DFT results

We ran B3LYP-D4/C-PCM with no outer waters on [ReO3(C6H5O2)(H2O)] in aqueous solution (distorted octahedral, singlet, ligand bound by 1 phenolic O and 1 phenolic OH, protonated at coordinated phenolic O; ligand, in any protonation state: catecholate) and found that its bond length from Re to the ligand's phenolic O is 1.973 Å, its bond length from Re to the ligand's phenolic OH is 2.343 Å, its shortest bond length from Re to oxo is 1.713 Å, its longest bond length from Re to oxo is 1.726 Å and its bond length from Re to water is 2.352 Å.